BaCaFeCu3As4 [Cmmm, no. 65] | r²SCAN | elastic shear modulus: 32 GPa | elastic modulus (E): 82 GPa
WZnAl2 [I4/mmm, no. 139] | r²SCAN | total magnetic moment per atom: 0.00 μ_B/atom
Sb32O47Te [P1, no. 1] | r²SCANh | calculated electronic band gap: 2.97 eV
ZnScInSnO6 [R3], (01-12) surface | r²SCAN | surface energy per unit area: 1.39 J/m^2
CdZnIn4Se4S4 [F-43m, no. 216], (100) surface | r²SCAN+rVV10 | surface energy per unit area: 0.54 J/m^2
LiCd2AlS4 [Pmn2_1, no. 31] | r²SCAN+rVV10 | volume: 22.2 Å³ per atom
La3CuAl2O9 [P-3c1], neutral O vacancy, O-rich | r²SCAN | ΔEf: 2.15 eV
CaN4 [Cmmm] | r²SCAN | maximum local magnetic moment: 0.14 μ_B | spontaneous magnetization: 0.00 T | absolute DOS spin polarization at EF: 0.00 % | energetic preference for ferromagnetism over the lowest-lying alternative ordering: -14 meV per magnetic atom
BiAuO2 [P-1, no. 2] | r²SCAN | calculated density: 9.58 g/cm3 | cohesive energy Ec: 3.62 eV/atom
Ba3SrTi4O12 [I4mm] | r²SCAN | total magnetic moment per atom: 0.00 μ_B/atom
Gd5Si3 [P6_3/mcm, no. 193] | r²SCAN | maximum local magnetic moment: 7.32 μ_B | spontaneous magnetization: 2.17 T | absolute DOS spin polarization at EF: 92 % | energetic preference for ferromagnetism over the lowest-lying alternative ordering: 34 meV per magnetic atom
LiSr2AsSe [P63/mmc], neutral Se vacancy | r²SCAN+rVV10 | change in net magnetic moment per vacancy: 0.00 μ_B
BiSI [P-3m1] | rev-vdW-DF2 | calculated density: 6.25 g/cm3; vs expt.: BiSI (paraelectric phase I, Pnma): density 6.75 g/cm³ (X-ray density)
La5Se4S4 [I-4, no. 82] | r²SCAN+rVV10 | enthalpy of formation: -2.28 eV/atom
RbNaTiGeO5 [Cmme, no. 67] | r²SCAN | calculated density: 3.90 g/cm3 | E_hull (compound itself excluded from the hull): 106 meV/atom | cohesive energy Ec: 5.05 eV/atom
Hf2AgTe [P4/nmm, no. 129] | r²SCAN | enthalpy of formation: -0.47 eV/atom
Ag2S [P2_12_12_1, no. 19] | HSE | calculated minimum direct energy gap: 1.07 eV; vs expt.: Ag2S (α, acanthite, P21/c): band gap 0.9 eV (300 K, direct)
Sc8RuPd5CuHg [P4/nmm, no. 129] | r²SCAN | calculated density: 7.24 g/cm3 | cohesive energy Ec: 4.70 eV/atom | electronic DOS g(EF): 0.547 per eV per atom
GaS2 [P-1, no. 2] | r²SCAN+rVV10 | elastic shear modulus: 16 GPa | elastic modulus (E): 39 GPa
Ca2La3N4 [C2/m], (001) surface | r²SCAN | electron work function: 2.86 eV
Al4CO4 [I-4, no. 82] | r²SCAN | calculated density: 2.91 g/cm3 | cohesive energy Ec: 6.14 eV/atom
pyrochlore Nd2Zr2O7 | HSE (remark: 4f levels left out) | calculated electronic band gap: 5.11 eV
NdCuGe [P6_3/mmc, no. 194] | r²SCAN (remark: 4f moments left out) | total magnetic moment per atom: 0.00 μ_B/atom
Ce3CmO8 [Pm-3m, no. 221] | r²SCAN | enthalpy of formation: -3.54 eV/atom
TiNF [Pmmn, no. 59] | vdW-DF-cx | total magnetic moment per atom: 0.00 μ_B/atom
SrMg2N2 [P-3m1], (01-11) surface | r²SCAN (remark: on (01−11), next to N and Sr) | final-state energy for H2 dissociation onto adjacent sites (r2SCAN): -0.77 eV
Ni2RhCu [P4/mmm, no. 123], H_i defect | r²SCAN | single-atom hydrogen binding energy in the host: -0.12 eV | V(host + one H atom) − V(host): 2.4 Å³ | change in total magnetic moment of the cell on adding one H atom: -0.45 μ_B | decrease in total magnetic moment on adding one H atom: 0.45 μ_B
Ca2YAgAsBr5 [P-3m1, no. 164] | HSE | calculated electronic band gap: 2.29 eV
GaAlAs2O8 [P-31m, no. 162] | r²SCAN+rVV10 | enthalpy of formation: -1.92 eV/atom
NaZrPd6 [P4/mmm, no. 123] | r²SCAN | bulk modulus B0: 133 GPa
Li4Ca3Si2N6 [C2/m], (010) surface | r²SCAN+rVV10 | ionization potential: 2.99 eV
VFePt2 [P4/mmm], (103) surface | r²SCAN | surface energy per unit area: 2.19 J/m^2